Calculated properties

Within r2SCAN + Boltzmann transport with a constant mean free path, In3Sr (P63/mmc) (r2SCAN structure) (remark: this method missed its lab check) is found to have an apparent carrier concentration from the magnitude of the mean Hall coefficient at 295 K of 1.62 ×10²² cm⁻³ and a μH/λ at 295 K (mean free path λ in nm) of 2.79 cm² V⁻¹ s⁻¹.
An O atom (bonded to 1 Ga and 2 Zn; 2.73 Å from the defect) at an O vacancy (charge 0; the missing O was bonded to 2 Ga and 1 Zn; nearest metals Ga at 1.3 Å, Ga at 1.7 Å, Zn at 2.3 Å, Ga at 3.1 Å and Zn at 3.1 Å) in amorphous In-Ga-Zn-O (In:Ga:Zn = 1:3:6) was studied in DFT (r2SCAN) (remark: such values missed their lab check; a learned potential made the glass), where its ¹⁷O C_Q equals 5.63 MHz and its EFG tensor asymmetry equals 0.11.
the aluminum–yttrium neutral-atom pair in isolation (lowest electronic state found, classical scattering by the repulsive part of the potential, by centre-of-mass energy) was studied in scalar-relativistic PBE0 (remark: not checked against measurements), where its transport cross section at 100 eV equals 3.89 Å², its transport cross section at 300 eV equals 2.16 Å², its transport cross section at 1000 eV equals 1.03 Å² and its transport cross section at 3000 eV equals 0.481 Å².
A Zn atom (with a share of the trapped electrons; neighbours O at 1.98, 2.12 and 2.18 Å; nearest metal Zn at 2.47 Å; 3.6 Å from the defect) at interstitial H (charge -1; as a hydroxyl; nearest metals Ga at 2.5 Å, Ga at 2.6 Å, Ga at 2.6 Å, In at 2.7 Å and Ga at 3.4 Å) in amorphous In-Ga-Zn-O (In:Ga:Zn = 1:2:1) was studied in DFT (r2SCAN) (remark: such values missed their lab check; a learned potential made the glass; metals trap two of the electrons, and in HSE06 such forms are almost never as stable as charge +1; includes a lasting rearrangement of the glass; the sign means little, as η is near 1), where its ⁶⁷Zn quadrupolar coupling constant C_Q equals 27.5 MHz and its EFG tensor asymmetry equals 0.87.
Within hybrid DFT (HSE06), an interstitial nickel atom in B4C (Cm) (remark: a lower state may be missing; this method missed its lab check on levels) is found to have a zero-phonon energy for electron capture at a centre of charge +1 of 2.59 eV, a lattice relaxation energy for electron capture by the +1 charge state of 0.24 eV, an average vibrational quantum for electron capture by a centre of charge +1 of 80 meV, a Huang–Rhys factor (lower bound) for electron capture in the +1 charge state of 3.1, a configuration-coordinate crossing-point barrier for electron capture by the +1 charge state of 5.62 eV and a peak photon energy emitted if electron capture by the +1 charge state is radiative of 2.35 eV.
Within DFT (PBEsol), ScSi (Cmcm) (remark: not checked against measurements) is found to have a Schottky formation energy per f.u. (isolated vacancies) of 4.53 eV, an antisite pair formation energy (non-interacting defects) of 6.80 eV, an E_f(V_Sc + Sc_i) at infinite separation of 7.71 eV and an E_f(V_Si + Si_i) at infinite separation of 5.22 eV.
Within DFT (r2SCAN), the bcc Mo(110) / I4/mmm Pt2Si(112) junction (listed from the bottom up, matched at 6:2 surface cells, strained by up to 2.9%, each crystal's close-packed rows turned from the last one's by 16°) (remark: an idealized interface) is found to have an interlayer distance, lower Mo to upper Pt2Si of 2.28 Å, a d_min(Mo–Si) across the lower Mo/upper Pt2Si interface of 2.63 Å and a d_min(Mo–Pt) across the lower Mo/upper Pt2Si interface of 2.67 Å.
Within CCSD(T)//ωB97X-D3(BJ), the gas-phase dissociative electron attachment e⁻ + PH2(OSiMe3) → PH2 + OSiMe3⁻ (remark: not checked against measurements) is found to have an Eth (thermochemical, 0 K) of 0.94 eV.